First-principles data

According to optB86b-vdW, trigonal Ta2NbCr3N6 (P31m) (remark: doubtful: it includes the strain energy of another functional's geometry) has a mixing enthalpy with respect to P3m1 NbCrN2 and P3m1 TaCrN2 of -3.281 meV per atom.